Calculated properties

## trigonal Mo₃Nb₂W₄ in P3̄m1, trigonal
DFT-r2SCAN results
V/N: 16.2 A^3/atom

## O3-sodium cobalt oxide in R3̄m, rhombohedral
DFT-r2SCAN results
V/N: 9.3 A^3/atom

## tetragonal Fe₈Mn in I4/mmm, tetragonal
PET-OMat-S (machine-learned potential) results
V/N: 11.3 A^3/atom

## tetragonal AgBi₃Te₄ in I4/mmm, tetragonal
MACE-MPA-0 (machine-learned potential) results
V/N: 32.7 A^3/atom